{"formula": "M-phase (P21/c) ZrO2 (-101) film with 8 layers of metal ions and vacuum on both sides", "case": "with 4 adsorbed H2O per face in a 35 Å² surface unit cell", "xc": "one-shot HSE06 on r²SCAN+rVV10 orbitals and geometries", "remark": "not checked against measurements; some molecules are loosely bound and turn easily; sensitive to the arrangement of H", "ionisation potential shift relative to the clean slab (measured from the bulk valence band maximum, averaged over the two faces) [eV]": 0.33}
{"formula": "unsupported (001) nanosheet comprising 6 cationic layers of t-HfO2 (P42/nmc)", "case": "1 O replaced with 1 NH per face per 25 Å² surface unit cell, indices based on a 3.6 × 3.6 × 5.2 Å unit cell", "xc": "r²SCAN+rVV10", "remark": "not checked against measurements; the bare film is only metastable; it may have no barrier to the lower form; sensitive to the arrangement of H; only metastable", "ionisation potential shift relative to the clean slab (measured from the bulk valence band maximum, averaged over the two faces) [eV]": -1.02}
{"formula": "a free-standing (101) film of 6 cation layers cut from polar orthorhombic (Pca21) Hf0.5Zr0.5O2", "case": "polar axis c, Hf and Zr in alternate planes, with 3 H2O taken up on each face and 1 × (H⁺ taken off on the positive face and H⁺ added on the negative face) per 37 Å² cell", "xc": "HSE06 on r²SCAN+rVV10 geometries", "remark": "not checked against measurements; the bare film is only metastable; sensitive to the arrangement of H", "ionisation potential shift relative to the clean slab (measured from the bulk valence band maximum, averaged over the two faces) [eV]": -0.83}